formula  symmetry  functional  result
ScAlCO  P63mc  DFT-r2SCAN  Sc root mean square displacement (1D RMSD) at 298 K 0.061 Å; Al root mean square displacement (1D RMSD) at 298 K 0.058 Å; C root mean square displacement (1D RMSD) at 298 K 0.061 Å; O root mean square displacement (1D RMSD) at 298 K 0.067 Å
kesterite Ag₂ZnGeS₄  -  DFT-r2SCAN  Ag root mean square displacement (1D RMSD) at 298 K 0.173 Å; Zn root mean square displacement (1D RMSD) at 298 K 0.124 Å; Ge root mean square displacement (1D RMSD) at 298 K 0.099 Å; S root mean square displacement (1D RMSD) at 298 K 0.118 Å
Al₅O₈  P6₃mc  DFT-r2SCAN  Al root mean square displacement (1D RMSD) at 298 K 0.061 Å; O root mean square displacement (1D RMSD) at 298 K 0.064 Å
Bi₂MgO₄  C2/m  DFT-r2SCAN  Bi root mean square displacement (1D RMSD) at 298 K 0.089 Å; Mg root mean square displacement (1D RMSD) at 298 K 0.094 Å; O root mean square displacement (1D RMSD) at 298 K 0.094 Å
Al2O3  Pbca  DFT-r2SCAN  Al root mean square displacement (1D RMSD) at 298 K 0.054 Å; O root mean square displacement (1D RMSD) at 298 K 0.057 Å
Zr2RuPtSb2  I-42d  DFT-r2SCAN  Zr root mean square displacement (1D RMSD) at 298 K 0.063 Å; Ru root mean square displacement (1D RMSD) at 298 K 0.061 Å; Pt root mean square displacement (1D RMSD) at 298 K 0.065 Å; Sb root mean square displacement (1D RMSD) at 298 K 0.064 Å
RbV₅S₈  Cm  DFT-r2SCAN  Rb root mean square displacement (1D RMSD) at 298 K 0.123 Å; V root mean square displacement (1D RMSD) at 298 K 0.082 Å; S root mean square displacement (1D RMSD) at 298 K 0.081 Å
CaB₄O₆F₂  P1̄  DFT-r2SCAN  Ca root mean square displacement (1D RMSD) at 298 K 0.099 Å; B root mean square displacement (1D RMSD) at 298 K 0.099 Å; O root mean square displacement (1D RMSD) at 298 K 0.116 Å; F root mean square displacement (1D RMSD) at 298 K 0.152 Å
SrMg2Pt  Cmcm  DFT-r2SCAN  Sr root mean square displacement (1D RMSD) at 298 K 0.112 Å; Mg root mean square displacement (1D RMSD) at 298 K 0.111 Å; Pt root mean square displacement (1D RMSD) at 298 K 0.102 Å
BaGaAlTe₄  P4/nbm  r²SCAN+rVV10  Ba root mean square displacement (1D RMSD) at 298 K 0.132 Å; Ga root mean square displacement (1D RMSD) at 298 K 0.120 Å; Al root mean square displacement (1D RMSD) at 298 K 0.117 Å; Te root mean square displacement (1D RMSD) at 298 K 0.120 Å
AgCuAl₂Te₄  I4̄2m  r²SCAN+rVV10  Ag root mean square displacement (1D RMSD) at 298 K 0.155 Å; Cu root mean square displacement (1D RMSD) at 298 K 0.136 Å; Al root mean square displacement (1D RMSD) at 298 K 0.113 Å; Te root mean square displacement (1D RMSD) at 298 K 0.112 Å
K₂BiF₅  Pnma  DFT-r2SCAN  K root mean square displacement (1D RMSD) at 298 K 0.143 Å; Bi root mean square displacement (1D RMSD) at 298 K 0.108 Å; F root mean square displacement (1D RMSD) at 298 K 0.153 Å
GaAl2N3  Cc  DFT-r2SCAN  Ga root mean square displacement (1D RMSD) at 298 K 0.057 Å; Al root mean square displacement (1D RMSD) at 298 K 0.056 Å; N root mean square displacement (1D RMSD) at 298 K 0.060 Å
Pd₂Ga₂Al  P3̄m1  DFT-r2SCAN  Pd root mean square displacement (1D RMSD) at 298 K 0.078 Å; Ga root mean square displacement (1D RMSD) at 298 K 0.089 Å; Al root mean square displacement (1D RMSD) at 298 K 0.094 Å
Li₂NiO₃  C2/m  r²SCAN+U  Li root mean square displacement (1D RMSD) at 298 K 0.105 Å; Ni root mean square displacement (1D RMSD) at 298 K 0.051 Å; O root mean square displacement (1D RMSD) at 298 K 0.067 Å
UB₂O₆  C2/c  r²SCAN+rVV10  U root mean square displacement (1D RMSD) at 298 K 0.079 Å; B root mean square displacement (1D RMSD) at 298 K 0.096 Å; O root mean square displacement (1D RMSD) at 298 K 0.117 Å
OsPS  P2₁/c  DFT-r2SCAN  Os root mean square displacement (1D RMSD) at 298 K 0.043 Å; P root mean square displacement (1D RMSD) at 298 K 0.054 Å; S root mean square displacement (1D RMSD) at 298 K 0.053 Å
tetragonal CsAuBr3 perovskite  I4/mmm  r²SCAN+rVV10  Cs root mean square displacement (1D RMSD) at 298 K 0.188 Å; Au root mean square displacement (1D RMSD) at 298 K 0.127 Å; Br root mean square displacement (1D RMSD) at 298 K 0.168 Å
bromapatite (Ca₅(PO₄)₃Br)  -  DFT-r2SCAN  Ca root mean square displacement (1D RMSD) at 298 K 0.092 Å; P root mean square displacement (1D RMSD) at 298 K 0.073 Å; O root mean square displacement (1D RMSD) at 298 K 0.104 Å; Br root mean square displacement (1D RMSD) at 298 K 0.110 Å
AlB2-type VB₂  P6/mmm  DFT-r2SCAN  V root mean square displacement (1D RMSD) at 298 K 0.048 Å; B root mean square displacement (1D RMSD) at 298 K 0.056 Å
K₂CN₂  C2/m  DFT-r2SCAN  K root mean square displacement (1D RMSD) at 298 K 0.138 Å; C root mean square displacement (1D RMSD) at 298 K 0.118 Å; N root mean square displacement (1D RMSD) at 298 K 0.142 Å
FeAl₂O₄  I4₁/amd  r²SCAN+U  Fe root mean square displacement (1D RMSD) at 298 K 0.074 Å; Al root mean square displacement (1D RMSD) at 298 K 0.061 Å; O root mean square displacement (1D RMSD) at 298 K 0.065 Å
Mg₆GeO₈  Fm3̄m  DFT-r2SCAN  Mg root mean square displacement (1D RMSD) at 298 K 0.066 Å; Ge root mean square displacement (1D RMSD) at 298 K 0.051 Å; O root mean square displacement (1D RMSD) at 298 K 0.063 Å
BaSi2O5  Pnma  DFT-r2SCAN  Ba root mean square displacement (1D RMSD) at 298 K 0.122 Å; Si root mean square displacement (1D RMSD) at 298 K 0.100 Å; O root mean square displacement (1D RMSD) at 298 K 0.131 Å